## Ca$_2$Pd in I4/mcm
PET-OMat-S (machine-learned potential) results
average volume per atom: 28 A^3/atom

## TaMo4 in I4/mmm
vdW-DF3-opt1 results
average volume per atom: 16 A^3/atom

## Cs$_2$NaTaSe$_4$ in I-42m
optB88-vdW results
average volume per atom: 35 A^3/atom

## wurtzite Si$_{0.5}$Ge$_{0.5}$, P = 6 GPa
Tersoff (force field) results
average volume per atom: 20 A^3/atom